Simulation summary

DFT-HSE06 predicts that Ga on Si's site next to interstitial Fe in diamond cubic Si (space group Fd-3m) (charge 0, spin 3/2, about C3v symmetry, nucleus: Si with 1 Ga at 2.33 Å and 3 Si at 2.34 Å, 4.82 Å from the atom with the most spin) (remark: the isotropic part lacks core polarization) has an isotropic hyperfine constant a(²⁹Si) of -3.52 MHz and a ²⁹Si anisotropic HFCC A_aniso (A∥ = A_iso + 2A_aniso) of -0.34 MHz.